First-principles data

compound, space group, case, method, remark, result
Sc2InB2N5, R3m, at 1.5 GPa, DFT-PBEsol, -, DOS within ~0.2 eV of EF 0.403 states/eV per atom
Zr₂ScN, "P6₃/mmc, hexagonal", -, MACE-MPA-0 (machine-learned potential), -, volume per atom 18.6 Å³/atom
MgSn₂Zn₃O₆, "P4mm, tetragonal", -, HSE06+D3(BJ), -, computed bandgap energy 1.67 eV
ScAgTiSe4, Imma, -, vdW-DF-cx, doubtful: it includes the strain energy of another functional's geometry, formation enthalpy -1.12 eV per atom
TiW₄, "I4/m, tetragonal", -, EAM (force field), -, B0 246 GPa
Lu2NiZnO6, C2/m, -, DFT (r2SCAN), doubtful: it includes the strain energy of another functional's geometry, formation enthalpy -2.50 eV per atom
Hf₂CrMn₃, "R3̄m, rhombohedral", biaxially strained by +2.4% in the (101̄0) plane, PET-OMat-S (machine-learned potential), -, strain energy per atom 12.19 meV per atom; direction-averaged in-plane stress σip (positive for tension) 5.489 GPa
CoNi₇B₄, "Amm2, orthorhombic", -, DFT (r2SCAN), -, DOS within ~0.4 eV of EF 0.623 states/eV per atom; spin polarization near EF -11.36 %; largest local magnetic moment (spin contribution) 1.221 μ_B
InSbS₃, "P3m1, trigonal", -, DFT (LDA), doubtful: it includes the strain energy of another functional's geometry, formation enthalpy -0.50 eV per atom
CuZrP₂, "P4/nmm, tetragonal", P = 3 GPa, MN12-SX, -, DOS within ~0.2 eV of EF 0.261 states/eV per atom
NaSrSbCl₆, "P312, trigonal", -, hybrid DFT (HSE06), -, volume per atom 30.3 Å³/atom
InSb₃Al₄N₈, "R3m, rhombohedral", -, DFT (r2SCAN), -, volume per atom 14.3 Å³/atom
Mg2PbH6, P-31m, -, PET-MAD-S 1.6 (machine-learned potential), -, B0 38 GPa
Y2Hf3ScRh6, I4mm, -, v2-sregTM, -, computed bandgap energy 0.00 eV
Ga₂AsBi, "I4̄2d, tetragonal", -, MACE-MPA-0 (machine-learned potential), -, frequency of the lowest Γ-point optical mode (negative values denote imaginary frequencies) 52.03 cm⁻¹
CrMn₂Ni, "Fm3̄m, cubic", -, DFT (r2SCAN), -, largest local magnetic moment (spin contribution) 3.418 μ_B
Mo₂TiSiC₄, "P3m1, trigonal", -, PET-MAD-S 1.6 (machine-learned potential), without LO-TO splitting, highest phonon wavenumber at q = 0 (without LO–TO splitting) 723 cm⁻¹
C₄H₉N₅, "C2/c, monoclinic", "-1.5% equibiaxial strain in (001), other strain components zero", rVV10, -, strain energy per atom 0.598 meV per atom; direction-averaged in-plane stress σip (positive for tension) -0.782 GPa
Ir₃Pd₅, "C2/c, monoclinic", -, vdW-DF2, -, DOS within ~0.4 eV of EF 1.716 states/eV per atom; energy per atom referenced to the P4/mmm structure 4.33 meV per atom
Y3Co3In, Cmcm, -, DFT-PBEsol, -, formation enthalpy -0.28 eV per atom
selenium monosulfide (SeS), "P1, triclinic", "+3% equibiaxial strain in (001), other strain components zero", rev-vdW-DF2, doubtful: it relaxed to a cell whose proportions differ from the given one's by over 8%, me* 0.31 mₑ
Fe₃AlSn₂, "P6/mmm, hexagonal", -, WC, -, total magnetic moment per atom 0.82 μB per atom
Ba₂AuCuP₂, "P6̄m2, hexagonal", P = 6 GPa, DFT (LDA), -, DOS within ~0.2 eV of EF 0.164 states/eV per atom
cubic potassium cadmium trifluoride, -, lattice fixed to that of RbCdF₃, r²SCAN+rVV10, -, median photon energy of the optical transitions 14.03 eV
MgAgP, "P4/nmm, tetragonal", -, PET-OMat-S (machine-learned potential), -, volume per atom 17.9 Å³/atom
Ga₂AlN₃, "P3m1, trigonal", biaxially strained by +1% in the (0001) plane, DFT (r2SCAN), -, strain energy per atom 2.984 meV per atom; direction-averaged in-plane stress σip (positive for tension) 4.435 GPa
CsCl-type CaCd, -, -, rVV10, -, DOS within ~0.2 eV of EF 0.672 states/eV per atom; ⟨vF⟩ 6.772 10⁵ m/s
Hg7Se5Te2, R3m, "+1.5% biaxial strain in the (0001) plane, other dimensions held", DFT-PBEsol, -, strain energy per atom 4.442 meV per atom; direction-averaged in-plane stress σip (positive for tension) 1.525 GPa
lutetium oxide fluoride (LuOF), "R3̄m, rhombohedral", lattice fixed to that of DyOF, MACE-MPA-0 (machine-learned potential), -, elastic modulus C44 74.23 GPa; Hill-averaged Poisson ratio 0.265; aggregate compressional wave velocity VP 4.217 km s⁻¹; transverse sound velocity vt of the polycrystalline aggregate 2.384 km s⁻¹; Debye temperature from elastic constants 331.7 K
Ag7Ga2, P-3m1, -, DFT (r2SCAN), -, volume per atom 17.1 Å³/atom
CI3F3Ge, C2/m, -, HSEsol, -, me* 1.19 mₑ
Ba₃Ag₂Sb₄, "C2/m, monoclinic", under +1.5% shear between [001] and [010], HISS+SOC, -, computed bandgap energy 0.00 eV